Simulation summary

When Si3GeSn2 (I-4m2, No. 119) is calculated with r2SCAN, the volume is 25.2 Å³/atom.
We ran SevenNet-l3i5 (machine-learned potential) on Zr3TiN (Pm-3m) and found that its volume is 18.7 Å³/atom.
We ran r2SCAN on HgNiYGe2 (I-4m2, No. 119) and found that its lattice constant a is 4.138 Å, its lattice constant c is 10.86 Å, its density is 8.816 g/cm³, its mean distance to the nearest neighbour is 2.625 Å, its shortest distance from Hg to its first shell of neighbours is 2.557 Å and its longest distance from Hg to its first shell of neighbours is 2.557 Å.
When ScAlN2 (R3m) (at 3 GPa) is calculated with HSE06, the calculated band gap is 4.19 eV.
When ZnHgSe2 (Cm) is calculated with LDA (remark: without LO-TO splitting), the highest zone-center phonon is 220 cm-1.
When TiBaF6 (R-3m, No. 166) is calculated with r2SCAN (remark: without LO-TO splitting), the highest zone-center phonon is 618 cm-1.
When ordered BiSbS0.5Se0.5Te2 (Cm, No. 8) (+2% uniaxial strain along [001]) is calculated with r2SCAN+D3(BJ) (remark: without LO-TO splitting), the highest zone-center phonon is 216 cm-1.
We ran HSE06 on Al2Be2Si2P3N3 (P1, No. 1) and found that its calculated band gap is 1.67 eV.
When LaYGaGe (C2) is calculated with PBEsol, the density of states within about 0.4 eV of the Fermi level is 0.733 states/eV per atom.
When PbK2GeBr6 (R3, No. 146) (at 6 GPa) is calculated with HSE06, the calculated band gap is 3.29 eV.
When Th2NBiO (P3m1, No. 156) is calculated with SevenNet-0 (machine-learned potential), the lowest optical phonon at the zone centre (negative if imaginary) is 59.00 cm⁻¹.
When B2AsN (P-4m2, No. 115) (at 2 GPa) is calculated with r2SCAN, the volume is 9.5 Å³/atom.
When PdNiV4 (Cmmm, No. 65) (+3% biaxial strain in the (001) plane, other dimensions held) is calculated with HSE06, the calculated band gap is 0.00 eV.
When PbLaSbO6 (P312, No. 149) (+2% biaxial strain in the (11-20) plane) is calculated with PET-MAD-S 1.6 (machine-learned potential), the energy relative to the unstrained cell is 6.098 meV/atom and the mean in-plane stress, positive in tension is 3.177 GPa.
When Sr2CaRuS6 (I4/m) is calculated with r2SCAN, the density is 3.782 g/cm³, the mean distance to the nearest neighbour is 2.491 Å, the lattice constant a is 6.319 Å, the lattice constant c is 11.19 Å and the mean distance from the S site to its first shell of neighbours is 2.312 Å.
We ran PBEsol on CuTe (P4_2/mnm, No. 136) and found that its lowest optical phonon at the zone centre (negative if imaginary) is 11.70 cm⁻¹.
We ran LDA on SnGaK (P6_3/mmc, No. 194) (remark: doubtful: the smearing may have much effect on the result; without LO-TO splitting) and found that its highest zone-center phonon is 222 cm-1.
We ran PBEsol on Bi2Pt2LaBa (P-3m1, No. 164) and found that its elastic constant C33 is 56.45 GPa, its elastic constant C44 is 25.04 GPa, its Poisson's ratio (Hill average) is 0.375, its longitudinal speed of sound in a polycrystal is 2.850 km/s, its transverse speed of sound in a polycrystal is 1.276 km/s and its elastic Debye temperature is 141.0 K.
When Pd2SrRaO6 (P3m1, No. 156) is calculated with MS1, the calculated smallest direct gap is 2.361 eV.
We ran r2SCAN on PtSe2 (Fd-3m) (remark: without LO-TO splitting) and found that its highest zone-center phonon is 225 cm-1.
We ran SevenNet-0 (machine-learned potential) on Al3BAs4 (Amm2, No. 38) and found that its formation energy is -0.23 eV/atom.
We ran HISS on SnTiZr (P4/nmm, No. 129) and found that its density of states within about 0.2 eV of the Fermi level is 0.654 states/eV per atom.
We ran PBEsol on SnIn5 (C2/m, No. 12) and found that its volume is 25.8 Å³/atom.
When TaMoN (P4/nmm) is calculated with PBEsol+DMFT, the largest lasting moment of a d shell in the paramagnet is 0.000 μB, the largest instantaneous moment of a d shell is 1.708 μB and the mass enhancement of the quasiparticles is 1.050.
We ran HSE06 on wurtzite CdO (P63mc) (-1% uniaxial strain along [1-100]) and found that its calculated band gap is 0.86 eV. Experimentally, unstrained CdO (Fm-3m) has an optical gap of 2.3 eV.
When SnHf2SiO8 (Cmmm) is calculated with TM, the hole mass (harmonic mean over directions) is 1.829 m_e.
We ran SevenNet-l3i5 (machine-learned potential) on Zr3BN (R-3, No. 148) and found that its volume is 16.1 Å³/atom.
We ran HSE06 on Sr4Au4As3P (Imm2) (-1.5% biaxial strain in the (001) plane, other dimensions held) and found that its mean distance to the nearest neighbour is 2.677 Å, its shortest distance from As to its first shell of neighbours is 2.491 Å and its longest distance from As to its first shell of neighbours is 2.506 Å.
We ran r2SCAN on ZnPd2Ba (R-3m, No. 166) and found that its volume is 23.4 Å³/atom.
When AuCs4Br2Cl (P2/m, No. 10) is calculated with r2SCAN, the mean electronic relative permittivity is 2.672 and the long-wavelength refractive index (mean over directions) is 1.635.
When ordered Hf0.25Ti0.75O2 (C222, No. 21) is calculated with WC, the volume is 12.0 Å³/atom.
We ran GFN1-xTB (tight binding) on B5N3P2 (Cm) (remark: doubtful) and found that its volume is 10.2 Å³/atom.